Computed values

| Compound | Space group | System | Functional | Result |
|---|---|---|---|---|
| Sc5RhAg4 | P4/mmm | (101) surface, 9.7 Å film | MACE-MPA-0 (machine-learned potential) | surface energy γ 1.23 J/m^2 |
| rhombohedral CaPd<sub>2</sub>NiGa<sub>4</sub> | R-3m | cobalt at the palladium position (Co<sub>Pd</sub>), 1/8 substitution | vdW-DF2 | density of states N(E) averaged over approximately E<sub>F</sub> ± 0.4 eV 0.417 states/eV per atom |